DFT results

Crystal & Symmetry & System & Theory & Remark & Result & measured \\
\hline
rhombohedral FeF₃ & R3̄c & temperature: 300 & Boltzmann equation in PET-OMat, on a structure that the potential relaxed and DFT didn't & without scattering by spins & lattice thermal conductivity κ_b at 300 K from BTE calculations with an ML potential 5.28 W m-1 K-1; lattice contribution to the c-axis thermal conductivity at 300 K from Boltzmann transport theory with a machine learning potential (MLP) 7.59 W m-1 K-1 & - \\
cubic Y₂EuO₄ & Fd3̄m & temperature: 300, grain: 20 & Boltzmann equation in PET-OMat, on a structure that the potential relaxed and DFT didn't & without scattering by spins & lattice thermal conductivity κ_b at 300 K from BTE calculations with an ML potential 8.13 W m-1 K-1; lattice contribution to the c-axis thermal conductivity at 300 K from Boltzmann transport theory with a machine learning potential (MLP) 8.13 W m-1 K-1; direction-averaged κ_L for 20 nm grains at 300 K from the phonon BTE with an MLIP 3.14 W m-1 K-1 & - \\
rhombohedral VSc₃O₆ & R3̄ & temperature: 300 & Boltzmann equation in PET-OMat, on a structure that the potential relaxed and DFT didn't & without scattering by spins & lattice thermal conductivity κ_b at 300 K from BTE calculations with an ML potential 10.61 W m-1 K-1; lattice contribution to the c-axis thermal conductivity at 300 K from Boltzmann transport theory with a machine learning potential (MLP) 10.18 W m-1 K-1 & - \\
In3CrO6 & R-3 & temperature: 300 & Boltzmann equation in PET-OMat, on a structure that the potential relaxed and DFT didn't & without scattering by spins & lattice thermal conductivity κ_b at 300 K from BTE calculations with an ML potential 11.86 W m-1 K-1; lattice contribution to the c-axis thermal conductivity at 300 K from Boltzmann transport theory with a machine learning potential (MLP) 9.53 W m-1 K-1 & - \\
monoclinic V₂TiO₄ & C2/m & temperature: 300 & Boltzmann equation in PET-OMat, on a structure that the potential relaxed and DFT didn't & without scattering by spins & lattice thermal conductivity κ_b at 300 K from BTE calculations with an ML potential 9.85 W m-1 K-1; lattice contribution to the c-axis thermal conductivity at 300 K from Boltzmann transport theory with a machine learning potential (MLP) 7.71 W m-1 K-1 & - \\
tetragonal VPbO₃ & P4mm & temperature: 300 & Boltzmann equation in PET-OMat, on a structure that the potential relaxed and DFT didn't & without scattering by spins & lattice thermal conductivity κ_b at 300 K from BTE calculations with an ML potential 8.02 W m-1 K-1; lattice contribution to the c-axis thermal conductivity at 300 K from Boltzmann transport theory with a machine learning potential (MLP) 3.39 W m-1 K-1 & - \\
M-NbGdO₄ & - & temperature: 300, grain: 20 & Boltzmann equation in PET-OMat, on a structure that the potential relaxed and DFT didn't & without scattering by spins & lattice thermal conductivity κ_b at 300 K from BTE calculations with an ML potential 2.27 W m-1 K-1; lattice contribution to the c-axis thermal conductivity at 300 K from Boltzmann transport theory with a machine learning potential (MLP) 3.23 W m-1 K-1; direction-averaged κ_L for 20 nm grains at 300 K from the phonon BTE with an MLIP 2.03 W m-1 K-1 & - \\
rhombohedral CuGeAsTe & R3m & temperature: 300 & Boltzmann equation in PET-MAD, on a structure that the potential relaxed and DFT didn't & without scattering by electrons; metallic, and in good metals electrons carry most of the heat; the lattice part leaves out scattering by electrons, so may be too high & lattice thermal conductivity κ_b at 300 K from BTE calculations with an ML potential 13.40 W m-1 K-1; lattice contribution to the c-axis thermal conductivity at 300 K from Boltzmann transport theory with a machine learning potential (MLP) 11.65 W m-1 K-1 & - \\
MnFeGaO4 & Imma & temperature: 300 & Boltzmann equation in PET-OMat, on a structure that the potential relaxed and DFT didn't & without scattering by spins & lattice thermal conductivity κ_b at 300 K from BTE calculations with an ML potential 12.25 W m-1 K-1; lattice contribution to the c-axis thermal conductivity at 300 K from Boltzmann transport theory with a machine learning potential (MLP) 12.54 W m-1 K-1 & - \\
TlCrAsO6 & C2 & temperature: 300 & Boltzmann equation in PET-OMat, on a structure that the potential relaxed and DFT didn't & without scattering by spins & lattice thermal conductivity κ_b at 300 K from BTE calculations with an ML potential 4.45 W m-1 K-1; lattice contribution to the c-axis thermal conductivity at 300 K from Boltzmann transport theory with a machine learning potential (MLP) 3.26 W m-1 K-1 & - \\
trigonal Nb₆Mn₃O₁₁ & P3̄m1 & temperature: 300, grain: 50 & Boltzmann equation in PET-OMat, on a structure that the potential relaxed and DFT didn't & without scattering by spins & lattice thermal conductivity κ_b at 300 K from BTE calculations with an ML potential 11.03 W m-1 K-1; lattice contribution to the c-axis thermal conductivity at 300 K from Boltzmann transport theory with a machine learning potential (MLP) 9.80 W m-1 K-1; direction-averaged κ_L for 50 nm grains at 300 K from the phonon BTE with an MLIP 4.51 W m-1 K-1 & - \\
monoclinic VMg₄O₅ & C2/m & temperature: 300 & Boltzmann equation in PET-OMat, on a structure that the potential relaxed and DFT didn't & without scattering by spins & lattice thermal conductivity κ_b at 300 K from BTE calculations with an ML potential 25.17 W m-1 K-1; lattice contribution to the c-axis thermal conductivity at 300 K from Boltzmann transport theory with a machine learning potential (MLP) 18.04 W m-1 K-1 & - \\
inverse spinel NiFe2O4 & Imma & temperature: 300 & Boltzmann equation in PET-OMat, on a structure that the potential relaxed and DFT didn't & without scattering by spins & lattice thermal conductivity κ_b at 300 K from BTE calculations with an ML potential 20.43 W m-1 K-1; lattice contribution to the c-axis thermal conductivity at 300 K from Boltzmann transport theory with a machine learning potential (MLP) 22.25 W m-1 K-1 & NiFe2O4 (inverse spinel, Fd-3m): thermal conductivity = 3.8 W/(m K) (298 K, approximate value) \\
orthorhombic Fe₂BeO₄ & Pnma & temperature: 300 & Boltzmann equation in PET-OMat, on a structure that the potential relaxed and DFT didn't & without scattering by spins & lattice thermal conductivity κ_b at 300 K from BTE calculations with an ML potential 10.84 W m-1 K-1; lattice contribution to the c-axis thermal conductivity at 300 K from Boltzmann transport theory with a machine learning potential (MLP) 12.87 W m-1 K-1 & - \\
orthorhombic VCrO₄ & Cmcm & temperature: 300, grain: 50 & Boltzmann equation in PET-OMat, on a structure that the potential relaxed and DFT didn't & without scattering by spins & lattice thermal conductivity κ_b at 300 K from BTE calculations with an ML potential 20.43 W m-1 K-1; lattice contribution to the c-axis thermal conductivity at 300 K from Boltzmann transport theory with a machine learning potential (MLP) 22.67 W m-1 K-1; direction-averaged κ_L for 50 nm grains at 300 K from the phonon BTE with an MLIP 10.31 W m-1 K-1 & - \\
Cu2GaS3 & Cc & temperature: 300 & Boltzmann equation in PET-MAD, on a structure that the potential relaxed and DFT didn't & without scattering by electrons; metallic, and in good metals electrons carry most of the heat; the lattice part leaves out scattering by electrons, so may be too high & lattice thermal conductivity κ_b at 300 K from BTE calculations with an ML potential 12.41 W m-1 K-1; lattice contribution to the c-axis thermal conductivity at 300 K from Boltzmann transport theory with a machine learning potential (MLP) 15.49 W m-1 K-1 & - \\
rhombohedral Bi₈Te₃ & R3̄m & temperature: 300 & Boltzmann equation in PET-OMAD, on a structure that the potential relaxed and DFT didn't & without scattering by electrons; metallic, and in good metals electrons carry most of the heat; the lattice part leaves out scattering by electrons, so may be too high & lattice thermal conductivity κ_b at 300 K from BTE calculations with an ML potential 1.40 W m-1 K-1; lattice contribution to the c-axis thermal conductivity at 300 K from Boltzmann transport theory with a machine learning potential (MLP) 1.27 W m-1 K-1 & - \\
cubic PdMgTe & F4̄3m & temperature: 300 & Boltzmann equation in PET-OMat, on a structure that the potential relaxed and DFT didn't & without scattering by electrons; metallic, and in good metals electrons carry most of the heat; the lattice part leaves out scattering by electrons, so may be too high & lattice thermal conductivity κ_b at 300 K from BTE calculations with an ML potential 2.80 W m-1 K-1; lattice contribution to the c-axis thermal conductivity at 300 K from Boltzmann transport theory with a machine learning potential (MLP) 2.80 W m-1 K-1 & - \\
monoclinic CaCuSe₂O₆ & C2/c & temperature: 300 & Boltzmann equation in PET-OMat, on a structure that the potential relaxed and DFT didn't & without scattering by spins & lattice thermal conductivity κ_b at 300 K from BTE calculations with an ML potential 2.78 W m-1 K-1; lattice contribution to the c-axis thermal conductivity at 300 K from Boltzmann transport theory with a machine learning potential (MLP) 2.03 W m-1 K-1 & - \\
monoclinic CoCu₂SiO₅ & C2/m & temperature: 300, grain: 50 & Boltzmann equation in PET-OMat, on a structure that the potential relaxed and DFT didn't & without scattering by spins & lattice thermal conductivity κ_b at 300 K from BTE calculations with an ML potential 2.23 W m-1 K-1; lattice contribution to the c-axis thermal conductivity at 300 K from Boltzmann transport theory with a machine learning potential (MLP) 3.75 W m-1 K-1; direction-averaged κ_L for 50 nm grains at 300 K from the phonon BTE with an MLIP 1.78 W m-1 K-1 & - \\
monoclinic V₃Si₂O₈ & P2₁/c & temperature: 300, grain: 20 & Boltzmann equation in PET-OMat, on a structure that the potential relaxed and DFT didn't & without scattering by spins & lattice thermal conductivity κ_b at 300 K from BTE calculations with an ML potential 13.49 W m-1 K-1; lattice contribution to the c-axis thermal conductivity at 300 K from Boltzmann transport theory with a machine learning potential (MLP) 13.39 W m-1 K-1; direction-averaged κ_L for 20 nm grains at 300 K from the phonon BTE with an MLIP 4.18 W m-1 K-1 & - \\
V3MoO6 & R3 & temperature: 300 & Boltzmann equation in PET-OMat, on a structure that the potential relaxed and DFT didn't & without scattering by spins & lattice thermal conductivity κ_b at 300 K from BTE calculations with an ML potential 12.82 W m-1 K-1; lattice contribution to the c-axis thermal conductivity at 300 K from Boltzmann transport theory with a machine learning potential (MLP) 12.79 W m-1 K-1 & - \\
tetragonal Cr₈Mn₃MgO₁₆ & P4̄m2 & temperature: 300 & Boltzmann equation in PET-OMat, on a structure that the potential relaxed and DFT didn't & without scattering by spins & lattice thermal conductivity κ_b at 300 K from BTE calculations with an ML potential 31.51 W m-1 K-1; lattice contribution to the c-axis thermal conductivity at 300 K from Boltzmann transport theory with a machine learning potential (MLP) 30.24 W m-1 K-1 & - \\
CrAlMgO₄ spinel & Imma & temperature: 300 & Boltzmann equation in PET-OMat, on a structure that the potential relaxed and DFT didn't & without scattering by spins & lattice thermal conductivity κ_b at 300 K from BTE calculations with an ML potential 37.95 W m-1 K-1; lattice contribution to the c-axis thermal conductivity at 300 K from Boltzmann transport theory with a machine learning potential (MLP) 37.08 W m-1 K-1 & - \\